Compound; Space group; Method; Result; experiment
Ac3Se4; I-43d; DFT-r2SCAN; "density ρ 7.98 g/cm³; energy relative to the most stable decomposition products 22 meV per atom; atomization energy per atom 5.24 eV atom⁻¹; electronic density of states at the Fermi level N(E_F) 0.93 per eV per atom"; -
ordered Cd0.5Zn0.5Te; I-42d; DFT-r2SCAN; "density ρ 5.67 g/cm³; energy relative to the most stable decomposition products 5 meV per atom; atomization energy per atom 2.33 eV atom⁻¹"; -
MgCdTe2; P2/m; DFT-r2SCAN; "density ρ 4.62 g/cm³; atomization energy per atom 2.60 eV atom⁻¹"; -
ThMgAsN; P4/nmm; DFT-r2SCAN; "density ρ 7.11 g/cm³; energy relative to the most stable decomposition products -68 meV per atom; atomization energy per atom 5.32 eV atom⁻¹"; -
Cs2RbCa2F7; I4/mmm; r2SCAN+rVV10; "density ρ 4.03 g/cm³; atomization energy per atom 4.72 eV atom⁻¹"; -
Rh4SnBi4Sb3; P1; r2SCAN+rVV10; "density ρ 10.32 g/cm³; energy relative to the most stable decomposition products 28 meV per atom; atomization energy per atom 4.13 eV atom⁻¹; electronic density of states at the Fermi level N(E_F) 0.33 per eV per atom"; -
LaBi3S6; P21/m; r2SCAN+rVV10; "density ρ 6.13 g/cm³; energy relative to the most stable decomposition products 3 meV per atom; atomization energy per atom 4.01 eV atom⁻¹"; -
Ir16ZnAl15; Fm-3m; DFT-r2SCAN; "density ρ 13.73 g/cm³; energy relative to the most stable decomposition products -3 meV per atom; atomization energy per atom 6.30 eV atom⁻¹; electronic density of states at the Fermi level N(E_F) 0.16 per eV per atom"; -
MnAs; Fm-3m; DFT-r2SCAN; "density ρ 6.04 g/cm³; energy relative to the most stable decomposition products 48 meV per atom; atomization energy per atom 3.45 eV atom⁻¹; electronic density of states at the Fermi level N(E_F) 0.30 per eV per atom"; MnAs (P63/mmc): density 6.18 g/cm³
W3Mo3Ge2Si10; P4mm; DFT-r2SCAN; "density ρ 8.55 g/cm³; energy relative to the most stable decomposition products 17 meV per atom; atomization energy per atom 5.61 eV atom⁻¹; electronic density of states at the Fermi level N(E_F) 0.07 per eV per atom"; -
Pt15TcS16; C2/m; r2SCANh; "density ρ 10.69 g/cm³; energy relative to the most stable decomposition products 99 meV per atom"; -
NbO; Pm-3m; r2SCAN+rVV10; "density ρ 7.28 g/cm³; energy relative to the most stable decomposition products -49 meV per atom; atomization energy per atom 7.07 eV atom⁻¹; electronic density of states at the Fermi level N(E_F) 0.35 per eV per atom"; density 7.3 g/cm³ (X-ray), cohesive energy 7.3 eV per atom (heat of atomization of crystalline solid)
Mo6ZnGa5C3; Cmc21; DFT-r2SCAN; "density ρ 7.88 g/cm³; energy relative to the most stable decomposition products 57 meV per atom; atomization energy per atom 4.93 eV atom⁻¹; electronic density of states at the Fermi level N(E_F) 0.51 per eV per atom"; -
Nb2PSe2; R-3m; DFT-r2SCAN; "density ρ 6.11 g/cm³; energy relative to the most stable decomposition products 118 meV per atom; atomization energy per atom 5.19 eV atom⁻¹; electronic density of states at the Fermi level N(E_F) 0.71 per eV per atom"; -
Al2SiB2; P63cm; DFT-r2SCAN; "density ρ 2.77 g/cm³; energy relative to the most stable decomposition products 3 meV per atom; atomization energy per atom 4.88 eV atom⁻¹"; -
LiCuZnTe2; R3m; DFT-r2SCAN; "density ρ 5.57 g/cm³; energy relative to the most stable decomposition products 62 meV per atom; atomization energy per atom 2.84 eV atom⁻¹"; -
ThZrAs2; R-3m; DFT-r2SCAN; "density ρ 8.34 g/cm³; energy relative to the most stable decomposition products 41 meV per atom; atomization energy per atom 5.77 eV atom⁻¹; electronic density of states at the Fermi level N(E_F) 0.55 per eV per atom"; -
Co2Ni2Cu5C; P3m1; DFT-r2SCAN; "density ρ 8.64 g/cm³; energy relative to the most stable decomposition products 80 meV per atom; atomization energy per atom 4.51 eV atom⁻¹; electronic density of states at the Fermi level N(E_F) 0.53 per eV per atom"; -
LiAgIn2Se4; P2/m; r2SCAN+rVV10; "density ρ 6.27 g/cm³; energy relative to the most stable decomposition products 31 meV per atom; atomization energy per atom 3.34 eV atom⁻¹"; -
Co3NiIr4As24; R-3; DFT-r2SCAN; "density ρ 7.87 g/cm³; energy relative to the most stable decomposition products 21 meV per atom; atomization energy per atom 3.98 eV atom⁻¹; electronic density of states at the Fermi level N(E_F) 0.23 per eV per atom"; -
CaZnN; P4/nmm; DFT-r2SCAN; "density ρ 4.23 g/cm³; atomization energy per atom 3.38 eV atom⁻¹; electronic density of states at the Fermi level N(E_F) 0.416 per eV per atom"; -
LaTi6N9; P-31m; DFT-r2SCAN; "density ρ 4.67 g/cm³; energy relative to the most stable decomposition products 7 meV per atom; atomization energy per atom 6.39 eV atom⁻¹"; -
Cu2GaBTe4; I-4; r2SCAN+rVV10; "density ρ 6.19 g/cm³; energy relative to the most stable decomposition products 87 meV per atom; atomization energy per atom 3.54 eV atom⁻¹"; -
LaRe4Ge2; Pnnm; DFT-PBEsol; "density ρ 14.39 g/cm³; energy relative to the most stable decomposition products 128 meV per atom; electronic density of states at the Fermi level N(E_F) 0.49 per eV per atom"; -